{"compound": "Ti2Rh", "space_group": "I4/mmm", "system": "Hf_Rh, 1 in 9", "method": "PBEsol", "near-Fermi-level density of states (DOS, window half-width ≈ 0.4 eV) [states/eV per atom]": 0.910}